Calculated properties

## HfSiO4 (I41/amd), Sc on Hf's site, charge +1, spin 1, about C1 symmetry, nucleus: Si with 4 O at 1.60 to 1.67 Å, 3.28 Å from the atom with the most spin
r2SCAN on HSE06 geometries results
remark: a lower, rearranged state exists
atomic spin population (Voronoi partitioning): -0.012 electrons

## boundary diffusion of Cu along the Σ5 (001) TGB in face-centered cubic Rh
r2SCAN meta-GGA results
remark: this method missed its lab check
E(substitutional Cu) − E(most stable Cu state there): 0.00 eV
E(Cu_Rh + V_Rh pair) − E(most stable Cu state there): 1.26 eV

## the reaction SiBr3I* → SiBr3* + I* on Si/Ti-terminated C54-TiSi2(131) (axes a < b < c)
optB88-vdW//rev-vdW-DF2 results
remark: not checked against measurements; an adsorbate has partly split
ΔE_rxn (species adsorbed separately): -1.38 eV

## gas-phase reaction SiCl2(OCH3)2 + CH3OH → SiCl(OCH3)3 + HCl
ωB97X-D3(BJ) results
singlet TS entropy relative to isolated reactants (T = 298 K, p = 1 bar): -175.9 J/(mol K)
ZPE contribution to ΔH‡ relative to the separated reactants on the singlet surface: 6.9 kJ/mol

## Si (#227), As_Si at the vacancy-type Frank partial, Burgers vector 1/3⟨111⟩, line along ⟨110⟩, fault plane (111), core structure: 5/7 ring, with every atom fourfold, one defect per 15.4 Å of line
r2SCAN meta-GGA results
distance between As and its closest neighboring atom at the core, charge +1: 2.32 angstrom
Löwdin charge on As at the dislocation core in charge state +1: 0.05 e
distance of the lowest-energy site from the dislocation core centre, charge state +1: 3.3 angstrom
percentage excess in Voronoi volume, in the pristine core, at its preferred site in charge state +1: -10.0 %

## MgF2(110) facet, ligand transfer F* + TiCl4 → Cl* + TiFCl3, which hands Cl to a top Mg atom (originally bonded to 5 F), 1.58 nm² surface cell
ωB97M-V//r2SCAN+rVV10 results
remark: not checked against measurements; the ligand ends on another atom
energy of reaction between the separated reactants and the separated products: 0.08 eV

## near-interface O interstitial in SiO2/Si(111), depth of 5.6 Å in amorphous SiO2 from interface 2, 2 Si neighbor(s) in charge state 0, 2 Si neighbor(s) in charge state -2
HSE06 hybrid DFT results
remark: one site in one model; the defect moves or rebonds away from this site; this method missed its lab check
isotropic part of the 17O hyperfine tensor at the atom with the largest spin, charge state -1: -42.5 MHz

## monoclinic ZrO2, Tc_Zr defect, total spin moment of 3 μB in the 0 charge state and 2 μB in the -1 charge state
HISS results
remark: the host also self-traps holes; such values missed their lab check
PL FWHM (0 K, hole capture, initial charge -1): 0.58 eV

## non-crystalline Ga-Zn oxide of metal composition Ga:Zn = 5:1, O atom (bonded to 3 Ga; 2.90 Å from the defect) at interstitial H (charge -1; as a hydroxyl; nearest metals Ga at 2.4 Å, Ga at 2.5 Å, Ga at 2.6 Å, Ga at 2.6 Å and Ga at 2.9 Å)
r2SCAN meta-GGA results
remark: such values missed their lab check; a learned potential made the glass; metals trap two of the electrons; includes a lasting rearrangement of the glass
electric quadrupole coupling constant C_Q of the O-17 nucleus: 5.52 MHz
electric field gradient asymmetry parameter: 0.49

## wurtzite AlN (P63mc), Ca on Al's site next to Ca on Al's site, charge 0, spin 1, about C1 symmetry, nucleus: N with 2 Al at 1.84 to 1.85 Å and 2 Ca at 2.21 to 2.27 Å, with the most spin
HSE06 hybrid DFT results
atomic p spin population ρp (PAW sphere): 0.502 electrons

## an extra Ru atom in amorphous Ru50Ti50, relaxed from the largest voids, mean over sites
r2SCAN meta-GGA results
remark: this method missed its lab check; a learned potential made the glass; the glass settled further at some sites; some hops end in hardly any well; single hops understate the barrier to diffusion
energy barrier of the most facile single hop: 1.16 eV

## W (#229), silver as a solute on the (110) face, one terrace-adsorbed Ag atom per 8.2 Å of ledge, on an unreconstructed vicinal (5 4 -1) face with ledges along [1-11] and terraces 11.6 Å across
GGA-PBEsol results
remark: converged only to about 0.04 eV
work-function shift Δφ with respect to the clean surface: -0.33 eV